Computed values

According to r2SCAN meta-GGA, borosilicate glass with 4 B per 15 Si and one extra Ru atom (charge +1, mean over cells' lowest sites) (remark: this method missed its lab check; the glass is a bond-switching model) has a nearest-neighbour distance from Ru of 2.42 Å.

At the r2SCAN meta-GGA level, ruthenium interstitial in amorphous HfO$_2$ (charge +4, mean over cells' lowest sites) (remark: this method missed its lab check; a learned potential made the glass) shows a nearest-neighbour distance from Ru of 1.89 Å.

At the r2SCAN meta-GGA level, Ru_i in a-SiCN:H ([H] = 21 at.%) (charge +1, mean over cells' lowest sites) (remark: this method missed its lab check; the glass is a bond-switching model; the guest binds to a flaw of the glass in some cells) shows a nearest-neighbour distance from Ru of 1.77 Å.

At the r2SCAN meta-GGA level, an extra Ru atom in amorphous Si4O5N2 (charge 0, mean over cells' lowest sites) (remark: this method missed its lab check; a learned potential made the glass) shows a nearest-neighbour distance from Ru of 1.98 Å.

At the r2SCAN meta-GGA level, ruthenium interstitial in amorphous Zr$_2$Al$_2$O$_7$ (charge -1, mean over cells' lowest sites) (remark: this method missed its lab check; a learned potential made the glass) shows a nearest-neighbour distance from Ru of 2.10 Å.

At the r2SCAN meta-GGA level, an added ruthenium atom in sp²-hybridized amorphous BN (charge 0, mean over cells' lowest sites) (remark: this method missed its lab check; the glass is a bond-switching model) shows a nearest-neighbour distance from Ru of 2.08 Å.

According to r2SCAN meta-GGA, ruthenium interstitial in amorphous Nb$_2$O$_5$ (charge +1, mean over cells' lowest sites) (remark: this method missed its lab check; a learned potential made the glass; charge or spin leaves the guest in some cells) has a nearest-neighbour distance from Ru of 2.00 Å.

According to r2SCAN meta-GGA, ruthenium interstitial in amorphous HfSiO$_4$ (charge +4, mean over cells' lowest sites) (remark: this method missed its lab check; a learned potential made the glass) has a nearest-neighbour distance from Ru of 1.85 Å.